Task: estimate the DFT-PBEsol result for the point defect Al_Ni⁰ in FeCoNiAl [F4̄3m] (cell size N_atoms = 32).
Answer: density of states within about 0.4 eV of the Fermi level 0.929 states/eV per atom, spin polarisation near the Fermi level -55.37 %, net spin moment of the cell 32.91 μB and largest spin moment on one atom 2.695 μB